We ran SCAN on IrAl2 [Fm-3m] and found that its atomic volume is 16 A^3/atom.